Computed values

Formula & Space group & Functional & Remark & Result \\
\hline
Ba2 La1 O6 Ru1 & P$\bar{1}$ & HSE06 & not the ground state & lattice constant a 6.003 Å; lattice parameter b 6.008 Å; length of lattice vector c 6.039 Å; theoretical density 6.533 g cm⁻³; average distance from each atom to its closest neighbor 2.148 Å; shortest O nearest-neighbour distance 1.948 Å \\
MgCd5ZnTe7 & R3m & r²SCAN & - & lattice constant a 4.581 Å; length of lattice vector c 78.73 Å; theoretical density 5.378 g cm⁻³; average distance from each atom to its closest neighbor 2.789 Å \\